Calculated properties

Mg2BC2 (I4/mmm) by HSE06 hybrid DFT → heat of formation 0.20 eV atom⁻¹
ScAgGeO4 (I-4) by r2SCAN+D3(BJ) (remark: doubtful: it includes the strain energy of another functional's geometry) → heat of formation -2.08 eV atom⁻¹
Sc4InY3Te4 (I4mm) by r2SCAN meta-GGA → heat of formation -0.84 eV atom⁻¹
Y6SbAs3Se2 (C2) by vdW-DF2 → heat of formation -1.58 eV atom⁻¹